Calculated properties

Sr3LaSb3 in Cc by r²SCAN+rVV10 → nearest neighbours (La–Sb) 3.22 Å, nearest neighbours (Sr–Sb) 3.28 Å
PdTl$_{2}$I$_{2}$Br$_{2}$ in Pmm2 by r²SCAN+rVV10 → volume 36.3 Å³ per atom
CuIr$_{2}$Ba in R3m by r2SCAN → reflectance (450 nm) 44 %, reflectance (550 nm) 44 %, reflectance (633 nm) 45 %, reflectance (650 nm) 45 %
Cu$_{3}$Ti$_{2}$ in I4/mmm by r2SCAN → mean Bader basin volume (Ti) 10.8 Å³, mean Bader basin volume (Cu) 15.6 Å³
UTl$_{2}$Li$_{2}$Se$_{4}$ in C2/m by r²SCAN+rVV10 → mean electron effective mass 3.40 electron masses
CsZnSbTe3 in Cmcm by r²SCAN+rVV10 → states at Fermi level with spin-orbit coupling 0.04 per eV per atom
Sr4Ti3TaO12 in Im-3m by r²SCAN+U → interband ε2 (0.5 eV) 0.36, interband ε2 (0.75 eV) 0.09, interband ε2 (1 eV) 0.06, interband ε2 (1.25 eV) 0.02, interband ε2 (1.5 eV) 0.01, interband ε2 (2 eV) 0.00
Ga$_{4}$Sc$_{2}$Ba$_{6}$O$_{15}$ in P2/c by r2SCAN → volume 15.4 Å³ per atom
tetragonal La2IrPdZn in P4/nmm by r2SCAN → plasma frequency 3.29 eV, rms Fermi velocity 4.56 ×10⁵ m/s, resistivity times mean free path 23.8 ×10⁻¹⁶ Ω m², lowest plasma frequency 1.67 eV, highest plasma frequency 3.85 eV, resistivity times mean free path along best axis 18.6 ×10⁻¹⁶ Ω m²
Sc2BiS in R-3m by r2SCAN → mean Bader basin volume (Sc) 11.8 Å³, mean Bader basin volume (Bi) 37.1 Å³, mean Bader basin volume (S) 27.0 Å³
CuAu-ordered copper indium diselenide by r²SCAN+rVV10 → colour CIELAB (L*) 59, colour CIELAB (a*) 2, colour CIELAB (b*) 2, colour CIELAB (C*) 3
CoC$_{2}$O$_{4}$·4H$_{2}$O in P$\bar{1}$ by r²SCAN+U+rVV10 → mean electron effective mass 5.10 electron masses
ULi$_{2}$Rb$_{3}$Br$_{9}$ in P$\bar{3}$m1 by r²SCAN+U → field gradient Vzz (Li) 0.092 ×10²¹ V/m², field gradient's asymmetry (Li) 0.00, quadrupole coupling size (Li) 0.089 MHz, highest NQR line (Li) 0.044 MHz
CrKRb$_{2}$F$_{6}$ in I4/m by r²SCAN+U shifted to the HSE06 gap → refractive index at long wavelengths 1.46, electronic permittivity 2.14, refractive index at 589 nm 1.47, birefringence at long wavelengths 0.001, birefringence at 589 nm 0.001, Abbe number 88
CrCeOSe$_{2}$ in C2/m by r2SCAN → plasma frequency 0.72 eV, rms Fermi velocity 0.85 ×10⁵ m/s, resistivity times mean free path 129 ×10⁻¹⁶ Ω m², lowest plasma frequency 0.46 eV, highest plasma frequency 0.97 eV, resistivity times mean free path along best axis 82.7 ×10⁻¹⁶ Ω m²
ScBe5 in P6/mmm by r2SCAN → nearest neighbours (Be–Be) 2.19 Å, nearest neighbours (Sc–Be) 2.62 Å
molybdenum dinitride in P6$_{3}$/mmc by r²SCAN shifted to the HSE06 gap → refractive index at long wavelengths 3.89, electronic permittivity 15.2, refractive index at 589 nm 4.67, birefringence at long wavelengths 0.366, birefringence at 589 nm 0.969, onset of direct absorption at 1 per μm 1.58 eV
potassium hexabromoplatinate in C2/m by r²SCAN+rVV10 shifted to the HSE06 gap → calculated onset above band gap 0.33 eV, onset of direct absorption at 10 per μm 2.85 eV, direct absorption at 589 nm 0.00 per μm, efficiency of an ideal solar cell 0.5 μm thick by direct absorption 10.8 %
La3PdGe2 in Pnma by r2SCAN → formation energy -0.96 eV per atom
Y$_{3}$Sb$_{2}$As in P$\bar{3}$m1 by r²SCAN+rVV10 → states at Fermi level with spin-orbit coupling 0.11 per eV per atom
NpBr$_{3}$F in Ima2 by r²SCAN+rVV10 → magnetisation 0.25 T
AmAc$_{5}$ in Cmmm by r2SCAN → mean Bader basin volume (Ac) 45.2 Å³, mean Bader basin volume (Am) 41.5 Å³
C7H6Cl3NO in P212121 by r²SCAN+rVV10 → quadrupole coupling size (N) 2.49 MHz, highest NQR line (N) 2.03 MHz
Pu$_{3}$ScK$_{4}$Te$_{8}$ in R$\bar{3}$m by r²SCAN+rVV10 → distance to the next valence band of its spin 0.00 eV, distance to the valence top of the other spin 0.47 eV